[PET-OMAD-S (machine-learned potential)] Hf₂TiN₃ (I4/mmm): elastic stiffness coefficient c44 = 119.7 GPa, isotropic Poisson ratio (VRH) = 0.251, longitudinal wave velocity of the polycrystalline aggregate = 6.420 km s⁻¹, transverse elastic wave velocity in the polycrystal = 3.703 km s⁻¹, Debye temperature derived from elastic moduli = 553.8 K